Simulation summary

DFT-r2SCAN predicts that Cu8Pt3 (C2/m) has a density of states within about 0.4 eV of the Fermi level of 0.337 states/eV per atom.
DFT-r2SCAN gives a neutral missing Pd atom (6-fold site) in Ca2Pd3Sb2 (C2/m) (28-atom cell, from the pure elements) a formation energy of 1.19 eV.